DFT results

compound & space group & method & result \\
\hline
RbScCr₂O₈ & C2/m & DFT-r2SCAN & average Bader volume per Rb atom 27.0 Å^3; average Bader volume per Sc atom 8.4 Å^3; average Bader volume per Cr atom 7.3 Å^3; average Bader volume per O atom 17.9 Å^3 \\
LaAlSi & P6̄m2 & DFT-r2SCAN & average Bader volume per La atom 23.9 Å^3; average Bader volume per Al atom 13.4 Å^3; average Bader volume per Si atom 32.1 Å^3 \\
PtSn₂Bi₂Se₂ & C2/m & r2SCAN+rVV10 & average Bader volume per Pt atom 24.8 Å^3; average Bader volume per Sn atom 24.3 Å^3; average Bader volume per Bi atom 27.3 Å^3; average Bader volume per Se atom 30.5 Å^3 \\
Zr₃Ag₄Zn₂ & Cccm & DFT-r2SCAN & average Bader volume per Zr atom 15.9 Å^3; average Bader volume per Ag atom 20.2 Å^3; average Bader volume per Zn atom 16.4 Å^3 \\